Computed values

Formula; Space group; Theory; Shear modulus [GPa]; Young's modulus [GPa]
YS2; No. 12; DFT (r2SCAN); 32.9; 86
BaSrMgWO6; No. 216; r2SCAN+U; 87; 216
Mg4VO5; I4/m; r2SCAN+U+rVV10; 131; 315
MoRu4Ga3; No. 139; DFT (r2SCAN); 107; 280